DFT results

- WN (space group Pm3̄m), O bound to the N vacancy: DFT-r2SCAN (remark: not checked against measurements; the lowest interstitial has a host atom off its site, which may take a high barrier to reach; in the undisturbed crystal it would dissolve less, bind to vacancies much more strongly and perhaps move faster) log10 of the vacancy-to-host-atom ratio at which half of the oxygen is trapped at 100 °C -41.6, log10 of the vacancy-to-host-atom ratio at which half of the oxygen is trapped at 400 °C -22.9, log10 of the vacancy-to-host-atom ratio at which half of the oxygen is trapped at 800 °C -14.3